Calculated properties

Formula, Space group, Method, Remark, Result
rhombohedral NiBr2(0001) with a hexagonal AlN(0001)A overlayer, -, r2SCAN+rVV10 with HSE06 band edges, -, ΔE_v (AlN relative to NiBr2) 0.0995 eV; ΔE_c (AlN relative to NiBr2) 2.46 eV
Hg0.3125Zn0.375Cd0.3125S0.375Se0.5Te0.125/Zn0.75Mg0.25S0.3125Se0.125Te0.5625 interface grown on InP(001), -, HSE06 + SOC, -, ΔE_c (Zn0.75Mg0.25S0.3125Se0.125Te0.5625 relative to Hg0.3125Zn0.375Cd0.3125S0.375Se0.5Te0.125) 1.17 eV; ΔE_v (Hg0.3125Zn0.375Cd0.3125S0.375Se0.5Te0.125 relative to Zn0.75Mg0.25S0.3125Se0.125Te0.5625) -0.0711 eV; calculated E_g(Hg0.3125Zn0.375Cd0.3125S0.375Se0.5Te0.125) 1.03 eV; calculated E_g(Zn0.75Mg0.25S0.3125Se0.125Te0.5625) 2.13 eV
MgInF3, Pm-3m, HSE06 hybrid DFT, -, hole density-of-states effective mass (HSE06) 3.03 mₑ; p-type Fermi surface complexity factor calculated with the HSE06 hybrid functional 3.3; m_h* in the lightest direction (HSE06) 1.38 mₑ; HSE06 hole effective mass along the heaviest direction 1.38 mₑ; assured p-type complexity factor at the HSE06 level 3.3; assured HSE06 hole DOS effective mass 3.03 mₑ
I4/mmm In(101) on F-43m BAs(111)B, -, r2SCAN+rVV10, -, smallest cross-interface atomic separation 2.29 Å; dipole-induced potential shift at the interface -1.14 eV
film of InSe(0001) (P63/mmc) on orthorhombic Ta3N5(001), -, r2SCAN+rVV10, -, separation work 0.446 J m⁻²; smallest cross-interface atomic separation 2.95 Å; dipole-induced potential shift at the interface -0.425 eV
"film of cubic MgO(100) on orthorhombic OsSb2(110), fit 3", -, r2SCAN+rVV10, -, separation work 0.404 J m⁻²; smallest cross-interface atomic separation 3.00 Å; dipole-induced potential shift at the interface -0.395 eV
orthorhombic Sr2Nb2O7(010) with a trigonal Mg3Sb2(0001) overlayer, -, r2SCAN+rVV10 with HSE06 band edges, -, ΔE_v (Mg3Sb2 relative to Sr2Nb2O7) 4.02 eV; ΔE_c (Mg3Sb2 relative to Sr2Nb2O7) 0.481 eV
film of cubic ZrN(100) on cubic LaSb(100), -, r2SCAN+rVV10, -, separation work 1.33 J m⁻²; smallest cross-interface atomic separation 2.83 Å; work function of ZrN minus that of LaSb -1.70 eV
MoSeTe/WSe2 van der Waals heterostructure, -, r2SCAN+rVV10 with HSE06 band edges, this method failed a lab check: barrier for holes, ΔE_v (WSe2 relative to MoSeTe) -0.211 eV
"film of tetragonal SnO2(110) on rhombohedral Y6WO12(01-12), fit 2", -, r2SCAN+rVV10, -, separation work 1.65 J m⁻²; smallest cross-interface atomic separation 1.99 Å; dipole-induced potential shift at the interface 3.52 eV
film of hexagonal BeO(10-10) on cubic Mg2Si(111), -, r2SCAN+rVV10, -, separation work 0.675 J m⁻²; smallest cross-interface atomic separation 2.17 Å; dipole-induced potential shift at the interface -0.318 eV
P42/mnm SnO2(110) on Fd-3m Si(110), -, r2SCAN+rVV10, -, separation work 2.57 J m⁻²; smallest cross-interface atomic separation 1.69 Å; dipole-induced potential shift at the interface 0.864 eV
Pbcn Mo2C(010) on P63mc AlN(10-10), -, r2SCAN+rVV10 with HSE06 band edges, this method failed a lab check: a barrier's change between two metals on one substrate, n-type SBH 2.45 eV; p-type SBH 3.19 eV
YTi2Rh2, I4/mmm, DFT (PBEsol), -, theoretical density 7.79 g/cm3; energy relative to competing phases 75 meV per atom; D(E_F) 0.88 per eV per atom
ZnInNS, Pna21, r2SCAN meta-GGA, -, cell volume per atom 17.5 Å^3/atom
La2Ru2Si2O, P-4m2, DFT (PBEsol), -, theoretical density 6.97 g/cm3; energy relative to competing phases 158 meV per atom; D(E_F) 0.61 per eV per atom
film of cubic Ag(100) on monoclinic ZrO2(110), -, r2SCAN+rVV10, -, smallest cross-interface atomic separation 2.39 Å; dipole-induced potential shift at the interface 0.728 eV
Na2ZnSiS4, I-4, r2SCAN meta-GGA, -, epitaxial strain on InP(001) at the optimal symmetry-conserving lattice match 6.0 %; minimum matching area on InP(001) within 2% lattice mismatch 157 Å²; lattice mismatch strain with InP(001) for the best simple match that retains symmetry 6.0 %; misfit strain for the best simple lattice match to InP(001) 6.0 %
film of cubic Na2Se(111) on hexagonal GaS(0001), -, r2SCAN+rVV10, -, separation work 0.209 J m⁻²; smallest cross-interface atomic separation 2.97 Å; dipole-induced potential shift at the interface -0.236 eV
cubic Pd(100)/cubic CaS(100) Schottky contact, -, r2SCAN+rVV10 with HSE06 band edges, this method failed a lab check: a barrier's change between two metals on one substrate, n-type SBH 1.32 eV; p-type SBH 2.07 eV
ZnSe/ZnxCd1−xS (x = 0.25) interface grown on GaAs(001), -, HSE06 + SOC, -, ΔE_c (Zn0.25Cd0.75S relative to ZnSe) -0.632 eV; ΔE_v (ZnSe relative to Zn0.25Cd0.75S) 0.602 eV; calculated E_g(ZnSe) 2.32 eV; calculated E_g(Zn0.25Cd0.75S) 2.29 eV
film of hexagonal Zr5Ge3(0001) on trigonal La2O3(0001), -, r2SCAN+rVV10, -, smallest cross-interface atomic separation 2.06 Å; dipole-induced potential shift at the interface 1.42 eV
In0.375Ga0.625As/In0.5Ga0.5As on In0.5Ga0.5As(001), -, HSE06 + SOC, -, ΔE_c (In0.5Ga0.5As relative to In0.375Ga0.625As) -0.000128 eV; ΔE_v (In0.375Ga0.625As relative to In0.5Ga0.5As) 0.0452 eV; calculated E_g(In0.375Ga0.625As) 0.636 eV; calculated E_g(In0.5Ga0.5As) 0.681 eV
film of tetragonal Ni3P(110) on cubic NaBr(100), -, r2SCAN+rVV10, -, smallest cross-interface atomic separation 2.60 Å; dipole-induced potential shift at the interface 1.13 eV